{"formula": "Mo₂Re₂S₅Se₃", "sg": "Pm", "xc": "rVV10", "mean atomic volume [A^3/atom]": 19.4}
{"formula": "Ti2Ag3", "sg": "P4/nmm", "case": "(100) surface, 5.0 Å film", "xc": "r²SCAN+SOC", "remark": "doubtful", "γ_surf [J/m²]": 1.55}